{"formula": "SnPbRb₂Sb₂", "sg": "#156", "xc": "r2SCAN+rVV10", "splitting of the top two valence bands [eV]": 0.35}
{"formula": "W₂NaRb₃O₈", "sg": "#164", "xc": "DFT (r2SCAN)", "splitting of the top two valence bands [eV]": 0.00}
{"formula": "BeK₂Rb₂P₂", "sg": "#166", "xc": "r2SCAN+rVV10", "splitting of the top two valence bands [eV]": 0.06}
{"formula": "LaBa₂TlSe₄", "sg": "#10", "xc": "r2SCAN+rVV10", "splitting of the top two valence bands [eV]": 0.82}
{"formula": "Rb2ThBr4F2", "sg": "C2/m", "xc": "r2SCAN+rVV10", "splitting of the top two valence bands [eV]": 0.26}
{"formula": "Sn₃Ca₄GeN₈", "sg": "#166", "xc": "DFT (r2SCAN)", "splitting of the top two valence bands [eV]": 0.02}
{"formula": "HfGa₃Br₇", "sg": "#8", "xc": "r2SCAN+rVV10", "splitting of the top two valence bands [eV]": 0.39}
{"formula": "Sc₄Y₂C₃S₃", "sg": "#15", "xc": "DFT (r2SCAN)", "splitting of the top two valence bands [eV]": 0.00}